Calculations on Pt-doped Σ9 (221)[1$\bar{1}$0] symmetric tilt grain boundary in bcc Mo (Mo substitutional site, 1.1 Å off the boundary plane, 1 solute/0.89 nm²) with DFT-r2SCAN (remark: this method missed its lab check) yield a segregation energy from a substitutional site in bulk Mo (negative if bound) of -1.03 eV.